First-principles data

| compound | symmetry | system | functional | remark | result |
|---|---|---|---|---|---|
| monoclinic Ga<sub>6</sub>Al<sub>2</sub>NP<sub>7</sub> | Pm, monoclinic | (100) biaxial strain, ε = +0.8% | PBE | - | mean atomic volume 19.7 Å3/atom |
| tetragonal BaZrO<sub>3</sub> | I4/mcm, tetragonal | -0.5% [001] uniaxial strain | r2SCAN | doubtful | harmonic average of the effective mass of holes over crystal directions 1.356 m₀ |
| monoclinic La<sub>2</sub>ScFeO<sub>6</sub> | Pm, monoclinic | - | PBEsol | - | ⟨d⟩ from the Fe site to its 5 NNs 1.961 Å |
| rhombohedral MnGeO<sub>3</sub> | R3c, rhombohedral | at 10 gigapascals | r2SCAN | not the ground state | net magnetization 1.00 μB per atom |